Calculated properties

formula	space group	method	remark	highest optical phonon frequency at Γ [cm-1]
rhombohedral ordered Ba0.5Sr0.5F2	R-3m, #166	DFT (LDA)	without LO-TO splitting	321
orthorhombic TiNbSi4	Amm2, #38	PET-MAD-S 1.6 (machine-learned potential)	without LO-TO splitting	459